First-principles data

Q: What does LAK on r2SCAN geometries give for an O atom (bonded to 3 In and 1 Ga; to 2 In and 1 Ga without the defect; 3.85 Å from the defect) at interstitial H (charge +1; as a hydroxyl; nearest metals In at 2.4 Å, In at 2.7 Å, Zn at 2.8 Å, Ga at 2.8 Å and In at 2.9 Å) in amorphous InGaZnO4 (remark: such values missed their lab check; a learned potential made the glass)?
A: The ¹⁷O C_Q is 2.33 MHz.

Task: estimate the HSE06 on r2SCAN geometries result for an O atom (bonded to 2 Ga and 1 Zn; 3.21 Å from the defect) at interstitial H (charge -1; as H on metal; nearest metals Zn at 1.6 Å, In at 1.9 Å, Ga at 2.8 Å, In at 2.9 Å and In at 2.9 Å) in non-crystalline In–Ga–Zn oxide with [In]:[Ga]:[Zn] = 1:2:1 (remark: such values missed their lab check; a learned potential made the glass; usually not the lowest form at this charge).
Answer: ¹⁷O C_Q 5.26 MHz

Task: estimate the r²SCAN result for an O atom (bonded to 2 In and 2 Zn at 1.97 to 2.15 Å) in non-crystalline In–Ga–Zn oxide with [In]:[Ga]:[Zn] = 3:1:2 (defect-free, quenched sample 6) (remark: such values missed their lab check; a learned potential made the glass).
Answer: ¹⁷O C_Q 1.29 MHz and η (EFG) 0.28

Task: estimate the HSE06 on r2SCAN geometries result for an O atom (bonded to 2 In and 2 Zn; 3.28 Å from the defect) at an O vacancy holding one H (charge +1; as H on metal; the missing O was bonded to 4 Zn; nearest metals Zn at 1.7 Å, Zn at 2.0 Å, Zn at 2.4 Å, Zn at 2.6 Å and Zn at 3.4 Å) in amorphous ternary oxide containing indium and zinc in a mole ratio of 1 to 3 (remark: such values missed their lab check; a learned potential made the glass; includes a lasting rearrangement of the glass).
Answer: ¹⁷O C_Q 3.32 MHz

Task: estimate the LAK on r2SCAN geometries result for an O atom (bonded to 2 In and 1 Ga; 3.73 Å from the defect) at an O vacancy holding one H (charge -1; as H on metal; the missing O was bonded to 2 In and 1 Ga; nearest metals Ga at 1.9 Å, In at 2.2 Å, In at 2.5 Å, In at 3.5 Å and In at 3.7 Å) in non-crystalline In–Ga–Zn oxide with [In]:[Ga]:[Zn] = 3:1:1 (remark: such values missed their lab check; a learned potential made the glass; it may ionize in a larger cell; metals trap two of the electrons, and in HSE06 such forms are almost never as stable as charge +1).
Answer: ¹⁷O C_Q 4.67 MHz

Task: estimate the HSE06 on r2SCAN geometries result for an O atom (bonded to 4 In at 2.11 to 2.26 Å) in non-crystalline In–Ga–Zn oxide with [In]:[Ga]:[Zn] = 10:1:1 (defect-free, quenched sample 4) (remark: such values missed their lab check; a learned potential made the glass).
Answer: ¹⁷O C_Q 1.08 MHz

Task: estimate the LAK on r2SCAN geometries result for an O atom (bonded to 3 In and 1 Zn; 3.77 Å from the defect) at interstitial H (charge -1; as a hydroxyl; nearest metals In at 2.3 Å, Zn at 2.4 Å, In at 2.5 Å, Zn at 2.5 Å and In at 2.7 Å) in amorphous In-Ga-Zn oxide (In:Ga:Zn = 4:1:1) (remark: such values missed their lab check; a learned potential made the glass; it may ionize in a larger cell; metals trap two of the electrons, and in HSE06 such forms are almost never as stable as charge +1).
Answer: ¹⁷O C_Q 1.40 MHz

Q: What does r²SCAN give for an O atom (bonded to 3 Ga at 1.81 to 1.93 Å) (the higher in coupling of 2 such) in amorphous ternary oxide containing indium and gallium in a mole ratio of 1 to 5 (defect-free, quenched sample 2) (remark: such values missed their lab check; a learned potential made the glass)?
A: The ¹⁷O C_Q is 5.20 MHz and the η (EFG) is 0.32.

Q: What does HSE06 on r2SCAN geometries give for an O atom (bonded to 3 Ga at 1.82 to 1.91 Å) in non-crystalline In–Ga–Zn oxide with [In]:[Ga]:[Zn] = 2:2:1 (defect-free, quenched sample 2) (remark: such values missed their lab check; a learned potential made the glass)?
A: The ¹⁷O C_Q is 6.13 MHz.

Task: estimate the r²SCAN result for an O atom (bonded to 1 In and 4 Zn; 3.71 Å from the defect) at interstitial H (charge -1; as H on metal; nearest metals Zn at 1.7 Å, Zn at 1.8 Å, In at 2.8 Å, Zn at 2.9 Å and Zn at 3.1 Å) in amorphous In-Zn oxide (In:Zn = 1:1) (remark: such values missed their lab check; a learned potential made the glass; usually not the lowest form at this charge).
Answer: ¹⁷O C_Q 2.97 MHz and η (EFG) 0.26

Task: estimate the HSE06 on r2SCAN geometries result for an O atom (bonded to 1 In, 1 Ga and 2 Zn; 3.69 Å from the defect) at interstitial H (charge +1; as a hydroxyl; nearest metals Ga at 2.3 Å, Zn at 2.4 Å, Zn at 2.5 Å, Zn at 2.6 Å and In at 3.1 Å) in amorphous In-Ga-Zn oxide (In:Ga:Zn = 1:1:2) (remark: such values missed their lab check; a learned potential made the glass).
Answer: ¹⁷O C_Q 4.10 MHz

Task: estimate the r²SCAN result for an O atom (bonded to 1 In and 3 Zn; 2.61 Å from the defect) at interstitial H (charge -1; as a hydroxyl; nearest metals Zn at 2.2 Å, Zn at 2.4 Å, Zn at 2.4 Å, Ga at 2.6 Å and In at 2.9 Å) in non-crystalline In–Ga–Zn oxide with [In]:[Ga]:[Zn] = 1:1:4 (remark: such values missed their lab check; a learned potential made the glass; it may ionize in a larger cell; metals trap two of the electrons, and in HSE06 such forms are almost never as stable as charge +1).
Answer: ¹⁷O C_Q -1.60 MHz and η (EFG) 0.81

Task: estimate the r²SCAN result for an O atom (bonded to 1 In and 2 Ga; 3.55 Å from the defect) at an O vacancy holding two H (charge +2; as one H on metal and a hydroxyl; the missing O was bonded to 4 Ga; nearest metals Ga at 1.8 Å, Ga at 2.0 Å, Ga at 2.2 Å, Ga at 2.2 Å and Ga at 3.3 Å) in amorphous ternary oxide containing indium and gallium in a mole ratio of 1 to 2 (remark: such values missed their lab check; a learned potential made the glass).
Answer: ¹⁷O C_Q 4.99 MHz and η (EFG) 0.68

Task: estimate the LAK on r2SCAN geometries result for an O atom (bonded to 2 In and 2 Zn at 1.91 to 2.28 Å) in non-crystalline In–Ga–Zn oxide with [In]:[Ga]:[Zn] = 2:1:1 (defect-free, quenched sample 1) (remark: such values missed their lab check; a learned potential made the glass; the sign means little, as η is near 1).
Answer: ¹⁷O C_Q 2.15 MHz

Task: estimate the r²SCAN result for an O atom (bonded to 3 Ga; 3.87 Å from the defect) (the lower in coupling of 2 such) at an O vacancy holding two H (charge +2; as one H on metal and a hydroxyl; the missing O was bonded to 3 Ga; nearest metals Ga at 1.8 Å, Ga at 1.9 Å, Ga at 2.2 Å, Ga at 3.4 Å and Ga at 3.7 Å) in amorphous ternary oxide containing gallium and zinc in a mole ratio of 5 to 1 (remark: such values missed their lab check; a learned potential made the glass).
Answer: ¹⁷O C_Q 5.36 MHz and η (EFG) 0.38

Task: estimate the r²SCAN result for an O atom (bonded to 1 In and 2 Ga at 1.92 to 2.11 Å) in amorphous ternary oxide containing indium and gallium in a mole ratio of 3 to 1 (defect-free, quenched sample 1) (remark: such values missed their lab check; a learned potential made the glass).
Answer: ¹⁷O C_Q 3.99 MHz and η (EFG) 0.74

Task: estimate the HSE06 on r2SCAN geometries result for an O atom (neighbours Zn at 1.84 Å (which has 4 O), In at 2.07 Å (5 O), In at 2.12 Å (5 O); 3.06 Å from the defect) at an O vacancy holding one H (charge +1; as H on metal; the missing O was bonded to 3 In and 1 Zn; nearest metals In at 1.9 Å, In at 2.5 Å, In at 2.5 Å, Zn at 2.6 Å and In at 3.3 Å) in non-crystalline In–Ga–Zn oxide with [In]:[Ga]:[Zn] = 5:1:3 (remark: such values missed their lab check; a learned potential made the glass; includes a lasting rearrangement of the glass).
Answer: ¹⁷O C_Q 5.35 MHz and η (EFG) 0.27

Task: estimate the r2SCAN with semicore states result for an O atom (bonded to 4 In at 2.11 to 2.30 Å) in In2O3 in the amorphous phase (defect-free, quenched sample 2) (remark: such values missed their lab check; a learned potential made the glass).
Answer: ¹⁷O C_Q -2.03 MHz

Task: estimate the HSE06 on r2SCAN geometries result for an O atom (bonded to 1 In and 3 Ga; 2.59 Å from the defect) at an O vacancy holding one H (charge +1; as H on metal; the missing O was bonded to 1 In and 2 Ga; nearest metals Ga at 1.8 Å, In at 2.2 Å, Ga at 2.9 Å, Ga at 3.4 Å and Ga at 3.6 Å) in non-crystalline In–Ga–Zn oxide with [In]:[Ga]:[Zn] = 2:3:1 (remark: such values missed their lab check; a learned potential made the glass; includes a lasting rearrangement of the glass).
Answer: ¹⁷O C_Q 2.03 MHz

Task: estimate the LAK on r2SCAN geometries result for an O atom (bonded to 3 In; to 4 In without the defect; 2.43 Å from the defect) at an O vacancy (charge +2; the missing O was bonded to 3 In; nearest metals In at 2.2 Å, In at 2.2 Å, In at 2.8 Å, In at 3.3 Å and In at 3.6 Å) in amorphous ternary oxide containing indium and zinc in a mole ratio of 2 to 1 (remark: such values missed their lab check; a learned potential made the glass; includes a lasting rearrangement of the glass; the sign means little, as η is near 1).
Answer: ¹⁷O C_Q -4.56 MHz

Q: What does r²SCAN give for an O atom (bonded to 1 In, 1 Ga and 2 Zn; 2.49 Å from the defect) at interstitial H (charge -1; as H on metal; nearest metals Zn at 1.7 Å, Zn at 1.8 Å, In at 2.6 Å, In at 2.9 Å and Ga at 3.0 Å) in non-crystalline In–Ga–Zn oxide with [In]:[Ga]:[Zn] = 5:1:6 (remark: such values missed their lab check; a learned potential made the glass; usually not the lowest form at this charge)?
A: The ¹⁷O C_Q is -2.65 MHz and the η (EFG) is 0.87.